First-principles data

Q: What does SCAN+rVV10 give for Ag5Cu2 (C2/m)?
A: The density of states within about 0.4 eV of the Fermi level is 0.256 states/eV per atom.

Task: estimate the PBEsol result for CaRu2C2 (I4/mmm).
Answer: density of states within about 0.4 eV of the Fermi level 0.392 states/eV per atom

Q: What does TM give for Ga substituting for Pt (next to 6 Se) in PtSeTe (C2/m) (on 1 of 12 sublattice sites)?
A: The density of states within about 0.4 eV of the Fermi level is 0.283 states/eV per atom.

Q: What does OFR2 give for Hf substituting for Zr (13-fold site) in Zr4MoIn3 (P4/mmm) (1 in 16)?
A: The density of states within about 0.4 eV of the Fermi level is 0.646 states/eV per atom.

Task: estimate the r2SCAN+rVV10 result for Hf4ZnN3 (P6_3/mmc).
Answer: density of states within about 0.4 eV of the Fermi level 0.316 states/eV per atom

Q: What does PBEsol give for the neutral Mg self-interstitial in MgLa5Sc2 (I4mm) (32-atom simulation cell)?
A: The density of states within about 0.4 eV of the Fermi level is 1.353 states/eV per atom.

Q: What does r2SCAN give for Al substituting for Ga (site 1 of 2) in AgGa2Se4 (I-4) (1 in 10) (remark: doubtful: it relaxed to a cell whose proportions differ from the given one's by over 8%)?
A: The density of states within about 0.4 eV of the Fermi level is 0.593 states/eV per atom.

Q: What does r2SCAN-L give for LaRh6Se8 (R-3)?
A: The density of states within about 0.4 eV of the Fermi level is 0.463 states/eV per atom.

Task: estimate the PBEsol result for S substituting for N in ditungsten nitride (P6_3/mmc) (on 1 of 8 sublattice sites).
Answer: density of states within about 0.4 eV of the Fermi level 0.567 states/eV per atom

Task: estimate the HSE06 result for TiMoNi4Si9 (Cm).
Answer: density of states within about 0.4 eV of the Fermi level 0.285 states/eV per atom

Task: estimate the optB88-vdW result for Ti substituting for Hf in HfMoFe4 (F-43m) (on 1 of 4 sublattice sites).
Answer: density of states within about 0.4 eV of the Fermi level 1.502 states/eV per atom, spin polarisation near the Fermi level -0.10 %, net spin moment of the cell 22.42 μB and largest spin moment on one atom 1.635 μB

Q: What does HSE06 give for a neutral Au vacancy (site 4 of 7) in Pt2Au13 (P-1) (30-atom cell)?
A: The density of states within about 0.4 eV of the Fermi level is 0.246 states/eV per atom.

Q: What does optPBE-vdW give for SrAgVTe3 (P2_1/m)?
A: The density of states within about 0.4 eV of the Fermi level is 0.511 states/eV per atom, the spin polarisation near the Fermi level is 86.31 % and the largest spin moment on one atom is 2.058 μB.

Q: What does r2SCAN give for SnSi5C4Ge2 (Pmm2)?
A: The density of states within about 0.4 eV of the Fermi level is 0.106 states/eV per atom.

Task: estimate the HISS result for Zr5P2Se4 (C2/m).
Answer: density of states within about 0.4 eV of the Fermi level 0.248 states/eV per atom

Q: What does optB88-vdW give for Ti3Rh2NiGaAl2 (Amm2)?
A: The density of states within about 0.4 eV of the Fermi level is 0.595 states/eV per atom.

Q: What does optPBE-vdW give for a neutral Mn vacancy (site 4 of 5) in Mn14FeCo (P4/mmm) (32-atom cell) (remark: doubtful)?
A: The density of states within about 0.4 eV of the Fermi level is 1.594 states/eV per atom, the spin polarisation near the Fermi level is 16.80 %, the net spin moment of the cell is 53.93 μB and the largest spin moment on one atom is 2.842 μB.

Q: What does r2SCAN+SOC give for WAs4 (C2/c)?
A: The density of states within about 0.4 eV of the Fermi level is 0.249 states/eV per atom.

Q: What does HISS give for Ti2WCu4Al (P2_1/m)?
A: The density of states within about 0.4 eV of the Fermi level is 0.370 states/eV per atom.

Q: What does rVV10 give for neutral Li in an interstitial position in Pt3SeS3Te2 (P3m1) (36-atom simulation cell)?
A: The density of states within about 0.4 eV of the Fermi level is 0.351 states/eV per atom.

Q: What does PBEsol give for the neutral Au self-interstitial in Pd2Au3In (Fddd) (36-atom simulation cell)?
A: The density of states within about 0.4 eV of the Fermi level is 0.345 states/eV per atom.

Task: estimate the r2SCAN+rVV10+SOC result for Re at a substitutional site (11-fold site) in omega-phase titanium (on 1 of 36 sublattice sites).
Answer: density of states within about 0.4 eV of the Fermi level 1.069 states/eV per atom

Task: estimate the HSE06 result for a neutral Ti vacancy (site 2 of 3) in NbTi3O8 (Pmm2) (24-atom cell) (remark: doubtful: a missing or small moment may come from starting with too little spin, or none).
Answer: density of states within about 0.4 eV of the Fermi level 0.436 states/eV per atom

Task: estimate the HSE06 result for W2IrPt (P4/mmm).
Answer: density of states within about 0.4 eV of the Fermi level 0.491 states/eV per atom

Task: estimate the PBEsol result for the neutral Rh vacancy in ZrRhAs (P31m) (27-atom simulation cell).
Answer: density of states within about 0.4 eV of the Fermi level 0.550 states/eV per atom

Task: estimate the PBEsol result for NiCu2In (P4/mmm).
Answer: density of states within about 0.4 eV of the Fermi level 0.447 states/eV per atom

Q: What does PBEsol give for the neutral Pd vacancy in Sr3PdGa3 (P-1) (28-atom simulation cell)?
A: The density of states within about 0.4 eV of the Fermi level is 0.720 states/eV per atom.

Task: estimate the optB86b-vdW result for Bi substituting for Mo in A15 Mo3Ir (on 1 of 24 sublattice sites).
Answer: density of states within about 0.4 eV of the Fermi level 1.053 states/eV per atom

Task: estimate the MS-B86bl result for Pt substituting for Ni in Cr2NiB2 (Immm) (1 in 7).
Answer: density of states within about 0.4 eV of the Fermi level 0.608 states/eV per atom

Q: What does PBEsol give for In substituting for Al (8-fold site) in MoRu5Al4 (P4/mmm) (1 in 16)?
A: The density of states within about 0.4 eV of the Fermi level is 0.710 states/eV per atom.

Q: What does r2SCAN give for neutral O in an interstitial position in Ca4MgAg3 (P4/mmm) (32-atom simulation cell)?
A: The density of states within about 0.4 eV of the Fermi level is 0.660 states/eV per atom.

Task: estimate the HSE06 result for MgLa2Si2 (P4/mbm).
Answer: density of states within about 0.4 eV of the Fermi level 0.291 states/eV per atom